[HSE06 with spin–orbit coupling] GaAs/In0.125Al0.1875Ga0.6875As0.875P0.125 on GaAs(001): electron barrier from the first layer into the second = 0.100 eV, hole barrier from the first layer into the second = 0.113 eV, theoretical first layer's gap = 1.304 eV, theoretical second layer's gap = 1.517 eV
[HSE06 with spin–orbit coupling] AlN/In0.0625Ga0.9375N on In0.1875Al0.8125N(0001): electron barrier from the first layer into the second = -1.549 eV, theoretical first layer's gap = 5.067 eV, theoretical second layer's gap = 2.972 eV
[r²SCAN] TiGe₂/CdSe(0001̄) Schottky contact: interface energy = 0.55 J/m²
[r2SCAN+rVV10] tetragonal ZnGa₂Se₄(100)/rhombohedral La₄Ti₃O₁₂(101̄4): work of separation = 1.11 J/m², shortest distance across = 1.83 Å, interface dipole = 1.62 eV
[HSE] N_Si at the Al(001)/Si(001) interface, 1.69×10¹⁴ per cm² (remark: another sort of site lies lower; the contact is strongly strained; a lone dopant may differ; an idealized interface; the same calculation in r2SCAN failed its lab check): segregation energy (from the interior of Si) = -2.56 eV
[r2SCAN+rVV10] TiN(001) deposited on quartz-structured SiO₂(0001): spacing = 2.95 Å
[r2SCAN+rVV10] cubic V₃Sb(100)/cubic PbS(100) (remark: this method failed a lab check: work of separation): work of separation = 2.07 J/m²
[r2SCAN+rVV10 with HSE06 band edges] perovskite YScO₃(100) on cubic Si(110): valence offset (film less substrate) = -4.40 eV, conduction offset (film less substrate) = 0.79 eV
[a dielectric-dependent hybrid with spin–orbit coupling] BiLu₀.₇₅Al₀.₂₅O₃/PbHfO₃ heterojunction on BaSnO₃(001): hole barrier from the first layer into the second = -0.224 eV, theoretical first layer's gap = 3.457 eV, theoretical second layer's gap = 3.327 eV
[r2SCAN+rVV10 with HSE06 band edges] film of hcp Os(101̄0) on hexagonal CdSe(101̄0) (remark: this method failed a lab check: a barrier's change between two metals on one substrate): electron barrier = -0.26 eV, hole barrier = 1.72 eV
[r2SCAN+rVV10] L12 CuAu₃(110)/cubic Na₂S(111) (remark: this method failed a lab check: work of separation): work of separation = 1.16 J/m²
[r²SCAN] Gd₅Si₃/Si(001) Schottky contact, with segregated Sb: interface energy = 0.00 J/m²
[r2SCAN+rVV10] bcc Ta(100)/tetragonal HfO₂(001) (remark: this method failed a lab check: work of separation): work of separation = 2.43 J/m²
[r2SCAN+rVV10] hexagonal Ru(101̄1)/4H SiC(112̄0): shortest distance across = 2.05 Å, interface dipole = 0.21 eV
[r²SCAN] TaB on β-Ga2O3(010): interface energy = 1.45 J/m²
[r²SCAN] a-Al₂O₃ with a largely disordered Be₃W metal gate, with 2 O/nm² at the interface (remark: a learned potential made the glass; this method failed its lab check): effective work function = 4.053 eV